First-principles data

[r²SCAN] Y3CoAl3Sn2 in P31m, neutral Al vacancy, 27-atom cell: density of states N(E) averaged over approximately E_F ± 0.4 eV = 0.367 states/eV per atom
[r2SCAN-L] A15 Mo3Ge, Ni substitutional on Ge (Ni_Ge), on 1 of 8 sublattice sites: density of states N(E) averaged over approximately E_F ± 0.4 eV = 0.521 states/eV per atom